| Compound | Symmetry | System | Functional | Remark | Enthalpy of formation [eV atom⁻¹] |
|---|---|---|---|---|---|
| Ca₂PdPtIn₁₂ | I4/mmm | - | DFT (r2SCAN) | - | -0.4 |
| MgBePb₂As₄ | I4̄ | - | DFT (PBEsol) | - | 0.0 |
| Zr₂Ti₂BiSb | I4mm | - | DFT (PBEsol) | - | -0.5 |
| TiTaVNbO₈ | Pmm2 | - | DFT (r2SCAN) | doubtful: it includes the strain energy of another functional's geometry | -2.8 |
| CaYPt₄Sn₂ | P6̄m2 | - | PET-MAD-S 1.6 (machine-learned potential) | - | -1.0 |
| Hf₇ZrC₄S₂O₂ | Pm | - | SevenNet-l3i5 (machine-learned potential) | - | -1.5 |
| ordered AlP₀.₆Sb₀.₄ | Imm2 | - | DFT (r2SCAN) | - | -0.5 |
| HfTiSi₂O₈ | Imm2 | - | DFT-LDA | doubtful: it includes the strain energy of another functional's geometry | -3.3 |
| YZrZn2 | Fm-3m | - | BEEF-vdW | doubtful: it includes the strain energy of another functional's geometry | -0.3 |
| HfSiC₂ | Pmc2₁ | - | PET-OMat-S (machine-learned potential) | - | -0.2 |
| CrPdAs | Pnma | - | MACE-MPA-0 (machine-learned potential) | - | -0.2 |
| MnAlTe₄ | P2/m | nanosheet, 1 layer | r2SCAN+rVV10 | - | -0.3 |
| TaNb2Mo3Co15Pt3 | P1 | - | PET-OMat-S (machine-learned potential) | - | -0.2 |
| Co₄CuAl₅ | P4/mmm | - | DFT (PBEsol) | - | -0.5 |
| Ca₆Sn₂O | Fm3̄m | - | PBEsol+D3(BJ) | doubtful: it includes the strain energy of another functional's geometry | -1.2 |
| BaScAs | P4/nmm | - | DFT (PBEsol) | - | -1.0 |
| TaRuFeAl | F4̄3m | - | PET-OMat-S+D3(BJ) (machine-learned potential) | - | -0.6 |
| V₃S₂ | I4/mmm | nanosheet, 1 layer | rVV10 | - | -0.7 |
| MgZnSiO₄ | Cm | - | DFT-LDA | doubtful: it includes the strain energy of another functional's geometry | -2.5 |
| ScIn₂AlGaN₅ | Cm | - | PET-MAD-S 1.6+D3(BJ) (machine-learned potential) | - | -0.9 |
| HgSb₂ | I4₁/amd | - | DFT (r2SCAN) | - | 0.1 |
| Ca₃CuIn₃Si₂ | P6̄2m | - | DFT-LDA | doubtful: it includes the strain energy of another functional's geometry | -0.5 |
| CdZnS2 | I-42d | - | DFT-LDA | doubtful: it includes the strain energy of another functional's geometry | -0.8 |
| CaTi₂Ir₃ | P4/mmm | - | hybrid DFT (HSE06) | doubtful: it includes the strain energy of another functional's geometry | -0.9 |